DFT results

1. Si(100)-(2×1) passivated with one H per dimer atom (two per dimer), etch step (*Si)2(*SiH)SiH + NH3(g) → (*Si)(*SiH)SiH(NH2) + *SiH (NH3 breaking the Si-Si back bond), 1.18 nm^2 surface supercell: r2SCAN+rVV10 ΔE$_{ZPE}$ for the barrier measured from the adsorbed state -0.11 eV, zero-point correction to the apparent activation barrier, measured from the separated reactants -0.05 eV, ZPE contribution to the adsorption energy of the unreacted adsorbed state 0.06 eV, zero-point energy correction to the reaction energy, from separated reactants to product -0.03 eV